Computed values

formula  symmetry  theory  average DOS within approximately ±0.4 eV of the Fermi level [states/eV per atom]  max. Γ phonon freq. (computed cell) [cm-1]  ΔH_mix relative to KBa3 (P63/mmc) and RbBa3 (P63/mmc) [meV atom⁻¹]
RbKBa6  P-6m2  RPBE  1.110  96.04  0.872